Simulation summary

[HSE] SrGaN (space group P4/nmm), uniaxial strain ε = -1% along [100]: calculated electronic band gap = 0.00 eV
[r2SCAN+D3(BJ)] MgZn2Se3 (space group Cm): calculated electronic band gap = 2.27 eV
[DD-PBE0] InGa3Te3S (space group P3m1), at 0.5 GPa: calculated electronic band gap = 1.12 eV
[DD-r2SCANH] BaTiTa2O8 (space group P-3m1), using the BaTiV2O8 cell parameters: calculated electronic band gap = 5.82 eV